## Be1 S2 Zn1 (P3m1), +3% biaxial strain in the (0001) plane, other dimensions held
DFT (LDA) results
theoretical band gap: 2.9 eV

## Ge2 La1 Si2 (P-3m1), on the lattice of LaAl2Ge2
DFT-PBEsol results
theoretical band gap: 0.0 eV

## B20 CoSi (P2_13)
revTPSS results
theoretical band gap: 0.0 eV

## Ba1 P2 Pd2 (I4/mmm)
MS2 results
theoretical band gap: 0.0 eV

## zincblende AlAs, +3% uniaxial strain along [110]
AM05 results
theoretical band gap: 1.2 eV
experiment: unstrained AlAs (zinc blende, F-43m): band gap 2.2 eV (300 K)

## TiAl (I41/amd)
DFT-r2SCAN results
theoretical band gap: 0.0 eV
experiment: TiAl (phase not stated): band gap 0 eV (metallic, no gap)

## C1 N1 Na1 O1 (R3m), +2.4% biaxial strain in the (0001) plane, other dimensions held
DFT-PBEsol results
theoretical band gap: 4.4 eV

## wurtzite ZnO, +3.6% biaxial strain in the (0001) plane
HSE06@PBE results
theoretical band gap: 2.6 eV
experiment: unstrained ZnO (P63mc): band gap 3.2 eV (bulk)